Computed values

[r2SCAN+U+rVV10] triclinic MnMo₂F₁₂ (P-1): interlayer distance in the bulk crystal = 8.22 Å, min. interlayer contact length = 2.65 Å
[r2SCAN+rVV10] monoclinic Na₂Sn₂S₃ (Cm): interlayer distance in the bulk crystal = 8.75 Å, min. interlayer contact length = 3.36 Å
[r2SCAN+rVV10] triclinic AuTe₂S (P-1): interlayer distance in the bulk crystal = 8.09 Å, min. interlayer contact length = 3.29 Å
[r2SCAN+rVV10] monoclinic Ti₂SeS₃ (Pm): interlayer distance in the bulk crystal = 5.86 Å, min. interlayer contact length = 3.51 Å
[r2SCAN+rVV10] triclinic gold(II) sulfate (P-1): interlayer distance in the bulk crystal = 4.31 Å, min. interlayer contact length = 2.89 Å
[r2SCAN+rVV10] Ag2MnP2S6 (C2/c): interlayer distance in the bulk crystal = 6.56 Å, min. interlayer contact length = 3.33 Å
[r2SCAN+rVV10] C8H12N6NiO6 (P21/c): interlayer distance in the bulk crystal = 3.83 Å, min. interlayer contact length = 1.86 Å
[r2SCAN+rVV10] orthorhombic As₂SO₆ (P2₁2₁2): interlayer distance in the bulk crystal = 4.71 Å, min. interlayer contact length = 2.91 Å
[r2SCAN+rVV10] monoclinic Ba₆IrO₂ (C2/c): interlayer distance in the bulk crystal = 7.40 Å, min. interlayer contact length = 4.67 Å
[r2SCAN+rVV10] Ti2TaTe6 (C2/m): interlayer distance in the bulk crystal = 6.73 Å, min. interlayer contact length = 3.89 Å
[r2SCAN+rVV10] orthorhombic CoNbTe₂ (Cmce): interlayer distance in the bulk crystal = 7.34 Å, min. interlayer contact length = 3.90 Å
[r2SCAN+rVV10] orthorhombic PdGeTe₄ (Cmc2₁): interlayer distance in the bulk crystal = 7.85 Å, min. interlayer contact length = 3.42 Å
[r2SCAN+rVV10] trigonal Ta₃SeCl₇ (P3m1): interlayer distance in the bulk crystal = 6.28 Å, min. interlayer contact length = 3.43 Å
[r2SCAN+U+rVV10] monoclinic Cr₃O₈ (C2/m): interlayer distance in the bulk crystal = 5.85 Å, min. interlayer contact length = 2.77 Å
[r2SCAN+rVV10] Ir2Se2BrCl (Pmm2): interlayer distance in the bulk crystal = 7.43 Å, min. interlayer contact length = 3.60 Å
[r2SCAN+rVV10] orthorhombic Ti₂PS₁₀ (P2₁2₁2): interlayer distance in the bulk crystal = 7.20 Å, min. interlayer contact length = 3.21 Å
[r2SCAN+rVV10] monoclinic copper indium phosphorus sulfide (Cc): interlayer distance in the bulk crystal = 6.55 Å, min. interlayer contact length = 3.30 Å
[r2SCAN+rVV10] hexagonal ScHBrCl (P6₃mc): interlayer distance in the bulk crystal = 6.68 Å, min. interlayer contact length = 3.75 Å
[r2SCAN+rVV10] Sr8IrAu2 (C2/m): interlayer distance in the bulk crystal = 7.43 Å, min. interlayer contact length = 4.35 Å
[r2SCAN+rVV10] orthorhombic NbNiTe₂ (Pmna): interlayer distance in the bulk crystal = 7.32 Å, min. interlayer contact length = 3.91 Å
[r2SCAN+rVV10] orthorhombic caustic soda (Cmcm): interlayer distance in the bulk crystal = 5.42 Å, min. interlayer contact length = 1.90 Å
[r2SCAN+rVV10] monoclinic V₂WS₆ (C2/m): interlayer distance in the bulk crystal = 6.00 Å, min. interlayer contact length = 3.45 Å
[r2SCAN+rVV10] orthorhombic Sr₂NiIrGe₂ (Ibam): interlayer distance in the bulk crystal = 8.80 Å, min. interlayer contact length = 4.45 Å
[r2SCAN+rVV10] CsC4O3SF9 (P21): interlayer distance in the bulk crystal = 16.42 Å, min. interlayer contact length = 2.87 Å